With optB88-vdW, we obtain for a neutral Sb-site vacancy (V(Sb)) in hexagonal Ti₄N₂PSb (P-6m2) (simulation box of 32 atoms) an electronic DOS in a window of about ±0.4 eV centered on the Fermi energy of 0.567 states/eV per atom.